DFT results

Task: estimate the DFT-PBEsol result for Zr substituting for Ti in Ti6Al2N in Fm-3m (1 in 24).
Answer: average DOS within approximately ±0.4 eV of the Fermi level 1.033 states/eV per atom

Q: What does AM05 give for Cu3AsSe4 in P-43m?
A: The average DOS within approximately ±0.4 eV of the Fermi level is 0.464 states/eV per atom.

Task: estimate the r²SCAN+SOC result for a neutral missing magnesium atom in Mg-Au compound MgAu6 in P4/mmm (28 atoms/cell).
Answer: average DOS within approximately ±0.4 eV of the Fermi level 0.262 states/eV per atom

Task: estimate the HSE06+D3(BJ) result for VMoS3Se in Pmm2.
Answer: average DOS within approximately ±0.4 eV of the Fermi level 0.340 states/eV per atom

Q: What does DFT-PBEsol give for a neutral B interstitial in Sc2AlSi2 in P4/mbm (30-atom cell)?
A: The average DOS within approximately ±0.4 eV of the Fermi level is 0.399 states/eV per atom.

Q: What does DFT-PBEsol give for the Nb-Mo-Mn compound Nb6MoMn in Cmmm?
A: The average DOS within approximately ±0.4 eV of the Fermi level is 0.891 states/eV per atom.

Task: estimate the DFT-HSE06 result for magnesium ruthenium silicide (MgRuSi4) in Fmmm.
Answer: average DOS within approximately ±0.4 eV of the Fermi level 0.120 states/eV per atom

Q: What does DFT-PBEsol give for aluminum-site indium (5-fold site) in La-Cu-Ga-Al compound La2CuGa4Al3 in C222 (on 1 of 9 sublattice sites)?
A: The average DOS within approximately ±0.4 eV of the Fermi level is 0.324 states/eV per atom.

Q: What does r²SCAN+SOC give for iridium-site antimony in A15 IrNb3 (on 1 of 8 sublattice sites)?
A: The average DOS within approximately ±0.4 eV of the Fermi level is 0.728 states/eV per atom.

Task: estimate the DFT-r2SCAN result for zirconium-site sodium in Zr-Ta-Nb compound ZrTa3Nb4 in P4/mmm (on 1 of 4 sublattice sites).
Answer: average DOS within approximately ±0.4 eV of the Fermi level 1.326 states/eV per atom

Q: What does optB88-vdW give for Cu substituting for Ir in Ti6IrPd in Pm-3 (1 in 4)?
A: The average DOS within approximately ±0.4 eV of the Fermi level is 1.369 states/eV per atom.

Task: estimate the r²SCAN+rVV10 result for V4CrMn3 in P4/mmm (remark: doubtful: the average over energy may be far from the value at the Fermi level itself, and can even change the other way).
Answer: average DOS within approximately ±0.4 eV of the Fermi level 0.519 states/eV per atom

Q: What does BEEF-vdW give for bromine-site sulfur in Ag3Br2Cl2 in P-1 (on 1 of 10 sublattice sites)?
A: The average DOS within approximately ±0.4 eV of the Fermi level is 0.507 states/eV per atom.

Q: What does HSEsol give for lanthanum-site barium in ordered LaPt2Ga1.5Al0.5 in P-4m2 (on 1 of 8 sublattice sites)?
A: The average DOS within approximately ±0.4 eV of the Fermi level is 0.524 states/eV per atom.

Task: estimate the DFT-PBEsol result for Pb substituting for Mg in BaMgAg in Pnma (1 in 8).
Answer: average DOS within approximately ±0.4 eV of the Fermi level 0.629 states/eV per atom

Task: estimate the DFT-PBEsol result for a neutral missing nickel atom in Mn-Fe-Ni compound MnFe2Ni in I4/mmm (36 atoms/cell) (remark: doubtful).
Answer: average DOS within approximately ±0.4 eV of the Fermi level 1.140 states/eV per atom, spin polarisation in the vicinity of the Fermi level -2.69 %, M_tot per cell 30.2 μB and largest atomic spin magnetic moment 2.253 μB

Q: What does OFR2 give for Ta3WS6Se2 in Imm2?
A: The average DOS within approximately ±0.4 eV of the Fermi level is 0.513 states/eV per atom.

Q: What does DFT-PBEsol give for tantalum-site molybdenum in tantalum manganese germanide (Ta2Mn3Ge) in R-3m (on 1 of 8 sublattice sites)?
A: The average DOS within approximately ±0.4 eV of the Fermi level is 0.979 states/eV per atom, the spin polarisation in the vicinity of the Fermi level is 45.25 %, the M_tot per cell is 12.58 μB and the largest atomic spin magnetic moment is 1.165 μB.

Task: estimate the r²SCAN+SOC result for a neutral V-on-Ta antisite in TaNb4VN6 in R3 (48-atom cell).
Answer: average DOS within approximately ±0.4 eV of the Fermi level 0.226 states/eV per atom

Q: What does MN12-SX give for tetragonal diplatinum silicide?
A: The average DOS within approximately ±0.4 eV of the Fermi level is 0.209 states/eV per atom.

Q: What does DFT-PBEsol give for a neutral Ga-on-Pt antisite in Hf4PtGa3 in Pmm2 (32-atom cell)?
A: The average DOS within approximately ±0.4 eV of the Fermi level is 0.620 states/eV per atom.

Task: estimate the HSE12s result for copper-site gold in Pd-Cu-Ga compound Pd3CuGa2 in C2/c (on 1 of 4 sublattice sites).
Answer: average DOS within approximately ±0.4 eV of the Fermi level 0.210 states/eV per atom

Q: What does DFT-r2SCAN give for palladium-site magnesium in B2 CuPd in Pm-3m (on 1 of 16 sublattice sites)?
A: The average DOS within approximately ±0.4 eV of the Fermi level is 0.539 states/eV per atom.

Q: What does r²SCAN+SOC give for ordered Ta0.125Nb0.875As0.25P0.75 in Cm?
A: The average DOS within approximately ±0.4 eV of the Fermi level is 0.224 states/eV per atom.